compound; space group; case; method; result
SrNi2Ge2; Fmmm; -; GGA-PBEsol; cell volume per atom 17 Å^3/atom
TiGa2Al; I-4m2; on the lattice of ZrGa2Al; HSE03+SOC; "DOS within ~0.2 eV of EF 0.342 states/eV per atom; average Fermi velocity 6.276 10⁵ m/s"